{"formula": "PtAu(SO4)2", "sg": "C2/m, no. 12", "xc": "r2SCAN", "maximum sphere-projected spin moment [Bohr magnetons]": 0.53}
{"formula": "Y2CoZn", "sg": "P2_1/m, no. 11", "xc": "r2SCAN", "maximum sphere-projected spin moment [Bohr magnetons]": 1.33}
{"formula": "TiVCl6", "sg": "P-31m", "xc": "r2SCAN+U+rVV10", "maximum sphere-projected spin moment [Bohr magnetons]": 2.23}
{"formula": "vacancy-ordered double perovskite Cs2RuBr6", "xc": "r2SCAN+rVV10", "maximum sphere-projected spin moment [Bohr magnetons]": 1.43}
{"formula": "Rb2CuICl3", "sg": "Aea2, no. 41", "xc": "r2SCAN+U+rVV10", "maximum sphere-projected spin moment [Bohr magnetons]": 0.53, "ΔE (lowest non-altermagnetic order minus lowest altermagnetic order) [meV per magnetic atom]": -12}
{"formula": "Na2Os4O7(SeO3)4", "sg": "P-1, no. 2", "xc": "r2SCAN", "maximum sphere-projected spin moment [Bohr magnetons]": 0.81}
{"formula": "CaYFe2O6", "sg": "Pmn2_1, no. 31", "xc": "r2SCAN+U", "maximum sphere-projected spin moment [Bohr magnetons]": 3.86, "average spin splitting within 1 eV below the valence band maximum [eV]": 0.066, "average spin splitting in the lowest 1 eV of unoccupied states [eV]": 0.15}
{"formula": "Sc2CrGaC", "sg": "P4/mmm, no. 123", "xc": "r2SCAN", "maximum sphere-projected spin moment [Bohr magnetons]": 2.43}
{"formula": "K2NiO2", "sg": "I4/mmm, no. 139", "xc": "r2SCAN+U", "maximum sphere-projected spin moment [Bohr magnetons]": 1.36}
{"formula": "Li4GdUO6", "sg": "C2, no. 5", "xc": "r2SCAN+U", "maximum sphere-projected spin moment [Bohr magnetons]": 6.84}
{"formula": "K2ThPuTe4", "sg": "P2/m, no. 10", "xc": "r2SCAN+rVV10", "maximum sphere-projected spin moment [Bohr magnetons]": 5.33}
{"formula": "V2O3", "sg": "C2/c", "xc": "r2SCAN+U", "maximum sphere-projected spin moment [Bohr magnetons]": 1.46, "ΔE (lowest non-altermagnetic order minus lowest altermagnetic order) [meV per magnetic atom]": -16, "experiment": "ordered moment = 1.25 μB (monoclinic, for V, antiferromagnetic phase)"}
{"formula": "TlCoF5", "sg": "C2/c, no. 15", "xc": "r2SCAN+U", "maximum sphere-projected spin moment [Bohr magnetons]": 2.62, "ΔE (lowest non-altermagnetic order minus lowest altermagnetic order) [meV per magnetic atom]": -1.0}
{"formula": "MgNiCo5O12", "sg": "P1, no. 1", "xc": "r2SCAN+U+rVV10", "maximum sphere-projected spin moment [Bohr magnetons]": 1.01}
{"formula": "Ti8V2Ir", "sg": "C2/m, no. 12", "xc": "r2SCAN", "maximum sphere-projected spin moment [Bohr magnetons]": 1.82}
{"formula": "SrFeRuAs2", "sg": "I-4m2, no. 119", "xc": "r2SCAN", "maximum sphere-projected spin moment [Bohr magnetons]": 2.75}
{"formula": "K3NaFeCl6", "sg": "C2/m, no. 12", "xc": "r2SCAN+U+rVV10", "maximum sphere-projected spin moment [Bohr magnetons]": 3.62}
{"formula": "Ba3MgRu2O9", "sg": "P-3m1, no. 164", "xc": "r2SCAN", "maximum sphere-projected spin moment [Bohr magnetons]": 1.39}
{"formula": "Ba3Cr2H12", "sg": "P-3m1, no. 164", "xc": "r2SCAN", "maximum sphere-projected spin moment [Bohr magnetons]": 2.08}
{"formula": "NiCoMnSe3", "sg": "P2_1/m, no. 11", "xc": "r2SCAN+rVV10", "maximum sphere-projected spin moment [Bohr magnetons]": 3.68}
{"formula": "Li2CoMn(PO4)2", "sg": "P2_1/m, no. 11", "xc": "r2SCAN+U", "maximum sphere-projected spin moment [Bohr magnetons]": 4.23}
{"formula": "Tl2CoGeO6", "sg": "R3, no. 146", "xc": "r2SCAN+U", "maximum sphere-projected spin moment [Bohr magnetons]": 2.61}
{"formula": "Zr2Fe3Rh", "sg": "P6_3/mmc, no. 194", "xc": "r2SCAN", "maximum sphere-projected spin moment [Bohr magnetons]": 2.58, "ΔE (lowest non-altermagnetic order minus lowest altermagnetic order) [meV per magnetic atom]": -274}
{"formula": "Ca3MnSc3Se8", "sg": "R-3m, no. 166", "xc": "r2SCAN", "maximum sphere-projected spin moment [Bohr magnetons]": 4.44}